DFT results

Formula & Space group & System & Method & Result \\
\hline
HfCoIn₅ & P4/mmm & point defect Al_In (12-fold site), 1 in 20 & PET-OMat-S (machine-learned potential) & energy of substitution -0.16 eV \\
K₂ZrTaO₆ & Fm-3m & - & DFT (PBEsol) & electronic density of states near the Fermi level (within about 0.4 eV) 0.482 states/eV per atom \\